FeMo₂(112̄0) surface [P3̄m1], 10.9 Å film
functional: PW91
vacuum work function: 4.3 eV

MoSeTe [Pnma], 2D sheet, 1 layer
functional: HSE06 hybrid DFT
calculated minimum vertical band gap: 1.715 eV

ordered Ta₀.₅Nb₀.₅N [C2]
functional: DFT (PBE)
remark: doubtful
effective mass of electrons: 0.48 m_e

WMoC(112̄0) surface [P3m1], 7.6 Å film
functional: vdW-DF
remark: doubtful: it includes the strain energy of another functional's geometry
surface energy γ: 3.0 J/m^2

ordered InAs₀.₅P₀.₅ [P4̄m2]
functional: DFT-LDA
remark: doubtful: it includes the strain energy of another functional's geometry
E_mix (ref. InP and InAs, both F4̄3m): 6.508 meV per atom

GaZnInO₄ [R3m], N substituting for O (NO) (next to 1 Ga and 3 In), 1 in 16
functional: r2SCAN meta-GGA
ΔE_sub: 5.3 eV

TiTaSi₄(110) surface [C2/m], 10.2 Å film
functional: DFT (PBEsol)
avg. NN distance rNN: 2.478 angstrom
slab thickness between the outermost nuclei: 9.133 angstrom
closest atom–atom distance: 2.377 angstrom

alpha-platinum(IV) oxide [P6₃mc], 2D sheet, 2 layers
functional: vdW-DF-cx
electron affinity: 5.6 eV

SnSi₂GeO₈ [Pmmm]
functional: MACE-MPA-0 (machine-learned potential)
remark: doubtful: the cell and its end members may not have kept one structure
E_mix (ref. SnSi₃O₈ and SnGe₃O₈, both Pmmm): 36.19 meV per atom

IrPd₃(010) surface [P2₁/m], 5.8 Å film
functional: DFT (PBEsol)
surface energy γ: 2.3 J/m^2

Ga₃PAs₂(101̄0) surface [P6₃mc], 6.8 Å film
functional: HSE06@PBE
calculated electronic band gap: 1.8 eV

TaMoSSe₃ [P3m1]
functional: DFT-LDA
remark: doubtful
average DOS within approximately ±0.4 eV of the Fermi level: 0.375 states/eV per atom